Calculated properties

Q: What does HSE06 give for the ATO-type aluminum phosphate (11-20) surface (outermost layer O, subsurface AlPO, from the bulk band edges)?
A: The CBM depth below vacuum is 1.99 eV.